DFT results

formula  symmetry  case  method  result
(001)-oriented Pt3Ta surface  Pmmn, #59  top layer 2 Pt, then TaPt  r²SCAN  surface energy γ 1.95 J/m2
(001)-oriented Sc5Se8 surface  C2/m, #12  top layer 2 Se, then 3 Sc and, on the other side, top layer Se, then Se and 2 Sc  r2SCAN+rVV10  mean E_surf 0.60 J/m2; mean tensile surface stress averaged over in-plane directions -0.1 N/m